Computed values

We ran r²SCAN on Ca4Pd5As5 in Cmcm and found that its worst-axis resistivity scaling figure of merit ρ$_0$ × λ is 42.2 ×10⁻¹⁶ Ω m².

We ran r²SCAN on In$_5$Zn$_3$La$_2$ in Ibam, orthorhombic and found that its worst-axis resistivity scaling figure of merit ρ$_0$ × λ is 36.2 ×10⁻¹⁶ Ω m².